First-principles data

| crystal | symmetry | case | theory | remark | result | experiment |
|---|---|---|---|---|---|---|
| TeS₂ (tellurium disulfide) | C2, no. 5 | - | rev-vdW-DF2 | doubtful: it relaxed to a cell whose proportions differ from the given one's by over 8% | volume 25 Å³/atom | - |
| HfPt2Ge3 | Pm | - | PET-OMat-S (machine-learned potential) | doubtful: it relaxed to a cell whose proportions differ from the given one's by over 8% | shear modulus (Hill average) 19.29 GPa; Young's modulus (Hill average) 54.41 GPa; Poisson's ratio (Hill average) 0.410; longitudinal speed of sound in a polycrystal 3.369 km/s; transverse speed of sound in a polycrystal 1.316 km/s; elastic Debye temperature 164.9 K | - |
| ordered Ge₀.₂₅Si₀.₇₅ | Cmcm, no. 63 | (001) plane strained biaxially by -1.5% | LDA | - | volume 20 Å³/atom | - |
| K2LaAgI6 | P-3m1 | - | vdW-DF3-opt1 | - | calculated smallest direct gap 2.240 eV | - |
| SrNiSi | P4/nmm, no. 129 | +1% equibiaxial strain in (001), other strain components zero | HSE06 | - | density of states within about 0.2 eV of the Fermi level 0.545 states/eV per atom; energy relative to the unstrained cell 1.762 meV/atom; mean in-plane stress, positive in tension 0.700 GPa | - |
| tolovkite (IrSbS) | - | - | r²SCAN | - | bulk modulus 152 GPa | - |
| CsCaBr2Cl | Cmmm | - | TASK | doubtful | hole mass (harmonic mean over directions) 1.557 m_e | - |
| BaTa₂O₆ (barium metatantalate) | P-31m, no. 162 | - | HSE06 | - | calculated smallest direct gap 5.525 eV | BaTa2O6 (tetragonal, P4/mbm): band gap = 3.8 eV |
| PbAg2Se2 | P-3m1 | - | rSCAN | - | calculated smallest direct gap 0.607 eV | - |
| CeSnO₄ | P4/mmm, no. 123 | (001) plane strained biaxially by -3% | WC | - | calculated smallest direct gap 1.396 eV | - |
| ordered Mg₀.₅Hg₀.₅S | P-4m2, no. 115 | - | PBEsol+D3(BJ) | doubtful: it includes the strain energy of another functional's geometry | energy relative to the R-3m structure -40.77 meV/atom | - |
| ordered Mg₀.₂Cd₀.₈O | I4/m, no. 87 | (100) plane strained biaxially by -2% | PBEsol | without LO-TO splitting | highest zone-center phonon 446 cm-1 | - |
| TiNbCu6 | P4/mmm | - | HSE06 | - | bulk modulus 152 GPa | - |
| Zr₃Ti₃Sn₂Si | P-62m, no. 189 | - | PET-OMAD-S (machine-learned potential) | - | elastic constant C44 81.47 GPa; Poisson's ratio (Hill average) 0.278; longitudinal speed of sound in a polycrystal 5.296 km/s; transverse speed of sound in a polycrystal 2.936 km/s; elastic Debye temperature 362.8 K | - |
| MnCoZn₄ | P4/mmm, no. 123 | ε_[100] = -2%, uniaxial | r²SCAN | doubtful; without LO-TO splitting | highest zone-center phonon 241 cm-1 | - |
| SnPt₂Se₆ | P-3m1, no. 164 | under 8 GPa pressure | r²SCAN+D3(BJ) | - | density of states within about 0.2 eV of the Fermi level 0.169 states/eV per atom | - |
| Zn₂BiSbO₆ | R-3, no. 148 | - | LDA | - | electron effective mass 0.32 m_e | - |
| Sc₂PdZn | P4/mmm, no. 123 | - | AM05 | - | calculated band gap 0.0 eV | - |
| BaAu₂Zn₂ | I4/mmm, no. 139 | - | HSE06 | - | lowest optical phonon at the zone centre (negative if imaginary) 55.04 cm⁻¹ | - |
| Ti₂ZrC | P6₃/mmc, no. 194 | - | PET-OMAD-S (machine-learned potential) | - | volume 15 Å³/atom | - |
| ordered YSc₀.₅In₀.₅N₂ | P4/mmm, no. 123 | - | vdW-DF3-opt1 | - | volume 13 Å³/atom | - |
| Cd₂SiO₄ (cadmium orthosilicate) | I-42d, no. 122 | - | PBEsol | - | formation energy -1.9 eV/atom | - |
| MgYZnGa | F-43m, no. 216 | - | BEEF-vdW | - | volume 21 Å³/atom | - |
| Sr2Ag2PAs | P-6m2 | at 2 GPa | PET-MAD-S 1.6+D3(BJ) (machine-learned potential) | - | volume 23 Å³/atom | - |
| Hg3SeTe2 | Pmm2 | - | PBEsol | metallic, and in good metals electrons carry most of the heat; the lattice part leaves out scattering by electrons, so may be too high | lowest optical phonon at the zone centre (negative if imaginary) 17.08 cm⁻¹; mean lattice thermal conductivity at 300 K 0.795 W/(m K); mean lattice thermal conductivity at 300 K with a single isotope of each element 0.796 W/(m K) | - |
| Sr₃NbSn₂O₉ | P-3m1, no. 164 | at the lattice parameters of Ba₃NbSn₂O₉ | AM05 | - | density of states within about 0.4 eV of the Fermi level 0.132 states/eV per atom | - |
| Ba₃As₂P₄N₈O₆ | P-1, no. 2 | ε_[001] = -1.2%, uniaxial | r²SCANh | - | calculated smallest direct gap 5.252 eV; energy relative to the unstrained cell 1.031 meV/atom; uniaxial stress, positive in tension -2.012 GPa | - |
| SrPd₂In | R-3m, no. 166 | - | r²SCAN | - | lattice constant a 4.629 Å; lattice constant c 15.51 Å; density 7.189 g/cm³; mean distance to the nearest neighbour 2.806 Å | - |
| Gd₃RbK₂S₆ | C2/m, no. 12 | - | r²SCAN | doubtful | electron effective mass 0.55 m_e | - |
| C49 HfSi2 | Cmcm | +1% biaxial strain in the (010) plane | r²SCAN | - | density of states within about 0.2 eV of the Fermi level 0.229 states/eV per atom; energy relative to the unstrained cell 2.944 meV/atom; mean in-plane stress, positive in tension 2.951 GPa | - |
| wurtzite cadmium sulfide | - | - | HSE06 | - | calculated smallest direct gap 2.151 eV | band gap = 2.4 eV (greenockite) |
| Ti5Te | Cmmm | at 4 GPa | PBEsol | - | volume 17 Å³/atom | - |